First-principles data

When TaAlAgLaO$_{6}$ in P4/nmm is calculated with DD-r2SCANH with spin-orbit coupling, the energy by which the lowest direct gap exceeds the band gap with the DD-r2SCANH functional is 0.12 eV.

We ran DD-r2SCANH with spin-orbit coupling on Ag2CuTaTe4 in P-42m and found that its energy by which the lowest direct gap exceeds the band gap with the DD-r2SCANH functional is 0.51 eV.

When Ca6Ga2As2Se5 in R-3m is calculated with DD-r2SCANH with spin-orbit coupling, the energy by which the lowest direct gap exceeds the band gap with the DD-r2SCANH functional is 0.03 eV.

We ran DD-r2SCANH with spin-orbit coupling on InGeAsO$_{6}$ in P-31c and found that its energy by which the lowest direct gap exceeds the band gap with the DD-r2SCANH functional is 0.14 eV.

When Zr$_{2}$PbBaO$_{6}$ in R3 is calculated with DD-r2SCANH with spin-orbit coupling, the energy by which the lowest direct gap exceeds the band gap with the DD-r2SCANH functional is 0.31 eV.

We ran DD-r2SCANH with spin-orbit coupling on LiSbSe$_{2}$ in Fd-3m and found that its energy by which the lowest direct gap exceeds the band gap with the DD-r2SCANH functional is 0.18 eV.

We ran DD-r2SCANH with spin-orbit coupling on Mg$_{2}$Sr$_{2}$Li$_{2}$SiTe$_{3}$ in P-3m1 and found that its energy by which the lowest direct gap exceeds the band gap with the DD-r2SCANH functional is 0.92 eV.

We ran DD-r2SCANH with spin-orbit coupling on AlSbSiO$_{6}$ in P4$_{2}$nm and found that its energy by which the lowest direct gap exceeds the band gap with the DD-r2SCANH functional is 0.00 eV.

We ran DD-r2SCANH with spin-orbit coupling on PdCs$_{4}$Te$_{2}$Cl$_{2}$ in Cmmm and found that its energy by which the lowest direct gap exceeds the band gap with the DD-r2SCANH functional is 0.86 eV.

When Hf$_{3}$GeO$_{8}$ in P-43m is calculated with DD-r2SCANH with spin-orbit coupling, the energy by which the lowest direct gap exceeds the band gap with the DD-r2SCANH functional is 0.03 eV.

When burnt lime in P6$_{3}$/mmc is calculated with DD-r2SCANH, the energy by which the lowest direct gap exceeds the band gap with the DD-r2SCANH functional is 0.39 eV.

We ran DD-r2SCANH with spin-orbit coupling on Li3NbO4 in Pmn21 and found that its energy by which the lowest direct gap exceeds the band gap with the DD-r2SCANH functional is 0.19 eV.

We ran DD-r2SCANH with spin-orbit coupling on alpha-NbO2 in I41/a and found that its energy by which the lowest direct gap exceeds the band gap with the DD-r2SCANH functional is 0.11 eV.

When TiScLiO$_{4}$ in P4$_{1}$22 is calculated with DD-r2SCANH, the energy by which the lowest direct gap exceeds the band gap with the DD-r2SCANH functional is 0.00 eV.

When AlGeAsO6 in P42nm is calculated with DD-r2SCANH with spin-orbit coupling, the energy by which the lowest direct gap exceeds the band gap with the DD-r2SCANH functional is 0.00 eV.

We ran DD-r2SCANH with spin-orbit coupling on ZrO$_{3}$H$_{2}$ in P2$_{1}$/c and found that its energy by which the lowest direct gap exceeds the band gap with the DD-r2SCANH functional is 0.07 eV.